Computed values

According to DFT-r2SCAN, Cu2PbO2 (C2/c, no. 15) ([001], [010] shear strain component = +2.25%) has a conduction-band effective mass of 0.41 m_e.

At the DFT-r2SCAN level, ordered Ti1.5Hf1.5N4 (Imm2, no. 44) shows a conduction-band effective mass of 0.40 m_e.